{"compound": "Mn2Fe4CoNiPd4", "space_group": "Pmm2", "method": "PET-OMat-S (machine-learned potential)", "compression modulus [GPa]": 114}